First-principles data

Q: What does r2SCAN give for the P_i defect in MnNi4 intermetallic in I4/m, #87?
A: The lattice volume expansion due to a single phosphorus interstitial is 17.4 Å^3 and the net cell magnetic moment change ΔM for one added P atom is -1.22 μ_B.

Q: What does r2SCAN give for the P_i defect in Sc3C4 (scandium carbide) in P4/mnc, #128?
A: The lattice volume expansion due to a single phosphorus interstitial is 19.2 Å^3 and the net cell magnetic moment change ΔM for one added P atom is 0.00 μ_B.

Task: estimate the r2SCAN result for the P_i defect in Mn2FeGe3 (manganese iron germanide) in Cmmm, #65 (remark: with one Ge atom pushed out of its site).
Answer: lattice volume expansion due to a single phosphorus interstitial 2.6 Å^3

Task: estimate the r2SCAN result for the P_i defect in SrMg8Ga4 intermetallic in I4/mmm, #139.
Answer: lattice volume expansion due to a single phosphorus interstitial 23.6 Å^3 and net cell magnetic moment change ΔM for one added P atom 0.00 μ_B

Task: estimate the r2SCAN result for the P_i defect in Mo5B3 (molybdenum boride) in I4/mcm, #140 (remark: with one B atom pushed out of its site).
Answer: lattice volume expansion due to a single phosphorus interstitial 14.2 Å^3

Q: What does r2SCAN give for the P_i defect in Hf3C2O in C2/m, #12 (remark: with one O atom pushed out of its site)?
A: The lattice volume expansion due to a single phosphorus interstitial is 22.4 Å^3.

Q: What does r2SCAN give for the P_i defect in WCo7 intermetallic in P-6m2, #187?
A: The lattice volume expansion due to a single phosphorus interstitial is 23.7 Å^3 and the net cell magnetic moment change ΔM for one added P atom is 9.66 μ_B.

Task: estimate the r2SCAN result for the P_i defect in Mo3Si4 (molybdenum silicide) in I4/mmm, #139.
Answer: lattice volume expansion due to a single phosphorus interstitial 21.0 Å^3 and net cell magnetic moment change ΔM for one added P atom 0.00 μ_B

Task: estimate the r2SCAN result for the P_i defect in gamma-Ca2SiO4 in Pnma, #62.
Answer: lattice volume expansion due to a single phosphorus interstitial 19.7 Å^3 and net cell magnetic moment change ΔM for one added P atom 1 μ_B

Task: estimate the r2SCAN result for the P_i defect in Mn3CoSi4 (manganese cobalt silicide) in R3, #146.
Answer: lattice volume expansion due to a single phosphorus interstitial 14.0 Å^3 and net cell magnetic moment change ΔM for one added P atom -5.02 μ_B

Task: estimate the r2SCAN result for the P_i defect in Co7NiSi16 (cobalt nickel silicide) in Fm-3m, #225 (remark: with one Co atom pushed out of its site).
Answer: lattice volume expansion due to a single phosphorus interstitial 15.6 Å^3

Q: What does r2SCAN give for the P_i defect in AlRuO4 (aluminum ruthenium oxide) in P21/c, #14?
A: The lattice volume expansion due to a single phosphorus interstitial is 14.8 Å^3 and the net cell magnetic moment change ΔM for one added P atom is 1 μ_B.